DFT results

With r²SCAN, we obtain for Rb2TeBr4I2 (C2/m) (on the lattice of K2TeBr4I2) a lowest optical phonon at the zone centre (negative if imaginary) of 23.94 cm⁻¹, a mean electronic relative permittivity of 4.234 and a long-wavelength refractive index (mean over directions) of 2.058.